Calculated properties

| crystal | system | method | remark | result |
|---|---|---|---|---|
| AlN:Y (layered hexagonal, planarity enforced, 25% of all cation sites, alternate (0001) planes doped) | unstrained Al$_{36}$Y$_{12}$N$_{48}$ supercell | r2SCAN+rVV10 | - | average Bader charge per Al atom 2.49 e; average Bader charge per Y atom 1.99 e; average Bader charge per N atom -2.37 e |
| layered hexagonal AlN kept flat, O substituting on 6.25% of the anion sites, with vacancies on 2.08% of the cation sites compensating | clamped to the wurtzite phase's (0001) plane at -3% biaxial strain, Al47N45O3 cell | r2SCAN+rVV10 | - | average Bader charge per Al atom 2.53 e; average Bader charge per N atom -2.53 e; average Bader charge per O atom -1.73 e |
| sphalerite-type Al$_{0.67}$Sc$_{0.33}$N with 2.08% Hf occupancy of the cation sites and 2.08% C occupancy of the anion sites | fully relaxed, single Al$_{31}$Sc$_{16}$HfCN$_{47}$ SQS | r2SCAN+rVV10 | - | average Bader charge per Al atom 2.48 e; average Bader charge per Sc atom 1.87 e; average Bader charge per Hf atom 2.14 e; average Bader charge per N atom -2.26 e; average Bader charge per C atom -2.65 e |
| wurtzite AlN with Mg on 25% of the cation sites and Hf on 25% of the cation sites, with the dopants filling whole columns along c | stress-free, Al24Mg12Hf12N48 cell | r2SCAN+rVV10 | - | average Bader charge per Al atom 2.50 e; average Bader charge per Mg atom 1.70 e; average Bader charge per Hf atom 2.34 e; average Bader charge per N atom -2.26 e |
| orthorhombic antipolar HfO$_{2}$ (space group No. 61, Pbca) containing aluminum on 6.25% and vanadium on 6.25% of its cation sites | fully relaxed, single Hf$_{28}$Al$_{2}$V$_{2}$O$_{64}$ SQS | r2SCAN+rVV10 | - | average Bader charge per Al atom 2.60 e; average Bader charge per Hf atom 2.73 e; average Bader charge per V atom 2.34 e; average Bader charge per O atom -1.35 e |
| polar orthorhombic (Pca21) Hf0.5Zr0.5O2 with Al on 12.5% of the cation sites and compensating vacancies on 3.12% of the O sites | clamped to the polar phase's (001) plane at -2% biaxial strain, in its own lowest orientation, one quasi-random Hf14Zr14Al4O62 cell | r2SCAN+rVV10 | - | average Bader charge per Al atom 2.59 e; average Bader charge per Hf atom 2.72 e; average Bader charge per Zr atom 2.68 e; average Bader charge per O atom -1.39 e |
| AlN in the sodium chloride structure with Mg occupying 12.5% of the cation positions and 4.17% of the N positions left vacant to balance the charge | fully relaxed, single Al$_{42}$Mg$_{6}$N$_{46}$ SQS | r2SCAN+rVV10 | - | average Bader charge per Al atom 2.53 e; average Bader charge per Mg atom 1.71 e; average Bader charge per N atom -2.53 e |
| AlN:Ga,La (16.7 and 16.7 cat%, respectively), layered hexagonal structure with the layers fixed flat | fully relaxed, single Al$_{32}$Ga$_{8}$La$_{8}$N$_{48}$ SQS | r2SCAN+rVV10 | - | average Bader charge per Al atom 2.50 e; average Bader charge per Ga atom 1.61 e; average Bader charge per La atom 1.79 e; average Bader charge per N atom -2.23 e |
| tetragonal (P42/nmc) Hf0.5Zr0.5O2 with Al on 3.12% of the cation sites and P on 3.12% of the cation sites | stress-free, one quasi-random Hf15Zr15AlPO64 cell | r2SCAN+rVV10 | the tetragonal cell is distorted, and is tetragonal only on average | average Bader charge per Al atom 2.59 e; average Bader charge per Hf atom 2.74 e; average Bader charge per Zr atom 2.70 e; average Bader charge per P atom 3.87 e; average Bader charge per O atom -1.37 e |